Computed values

## PbF<sub>4</sub> in I4/mmm, #139
r2SCAN results
total (electronic + ionic) dielectric constant: 9.4

## Na2AuAs in Cmcm
r2SCAN results
total (electronic + ionic) dielectric constant: 21.0

## elpasolite Cs2NaScF6 in Fm-3m
r2SCAN results
total (electronic + ionic) dielectric constant: 7.0

## KSbP<sub>2</sub>Se<sub>6</sub> in P2<sub>1</sub>, #4
r²SCAN+rVV10 results
total (electronic + ionic) dielectric constant: 22.3

## RhTaO<sub>4</sub> in I4<sub>1</sub>md, #109
r2SCAN results
total (electronic + ionic) dielectric constant: 25.2

## LiBH4 in P212121
r2SCAN results
total (electronic + ionic) dielectric constant: 6.2

## antifluorite Na<sub>2</sub>O
r²SCAN+rVV10 results
total (electronic + ionic) dielectric constant: 6.3
experiment: static permittivity = 15 (at 450 MHz)

## TlAu<sub>3</sub>Se<sub>2</sub> in P-3m1, #164
r²SCAN+rVV10 results
total (electronic + ionic) dielectric constant: 24.0